Computed values

With r²SCAN+rVV10, we obtain for a surface Si atom (bonded to 3 Co and 2 Si, and to N of the adsorbate; 0.1 Å above the adsorbate-free surface's top heavy atom; one of 3 alike) beside intact adsorbed ZrCp(NMe2)3 on clean CoSi2(111) surface with Si–Co–Si trilayer termination (0.91 nm⁻² coverage) (remark: partly dissociated, with a bond stretched by over 18%) a shortest Si–Co bond of 2.26 angstrom, a longest Si–Co bond of 2.29 angstrom, a length of the shortest silicon–silicon bond of 2.59 angstrom, a maximum bond distance r_max(Si–Si) of 2.60 angstrom and a length of the Si-N bond to the adsorbed species of 1.87 angstrom.